{"formula": "NaTaO3", "sg": "R3c, rhombohedral", "xc": "DFT (r2SCAN)", "electronic permittivity": 4.60, "lowest optical vibration at Γ [cm⁻¹]": 78, "highest vibration at Γ, with the longitudinal shift [cm⁻¹]": 953, "mean frequency of the polar vibrations [cm⁻¹]": 108}
{"formula": "Ca2MgTeO6", "sg": "R-3, rhombohedral", "xc": "DFT (r2SCAN)", "electronic permittivity": 3.44, "lowest optical vibration at Γ [cm⁻¹]": 37, "highest vibration at Γ, with the longitudinal shift [cm⁻¹]": 787, "mean frequency of the polar vibrations [cm⁻¹]": 77}